DFT-LDA run on PbCdSe2 (R-3m) finished: electron band mass = 0.19 m0
PBE+D3(BJ) run on Hg2Sb2Te5 (P-3m1), +1% biaxial strain in the (0001) plane (remark: doubtful) finished: DOS near E_F (about ±0.2 eV) = 0.241 states/eV per atom, total energy per atom referenced to zero strain = 0.909 meV/atom